First-principles data

According to PBEsol, the (110) face of bcc Ta (4.6 Å film) has an E_surf of 2.6 J/m2. As measured, Ta (bcc, Im-3m) has a mean surface energy of 2.9 J/m² (value for 0 K).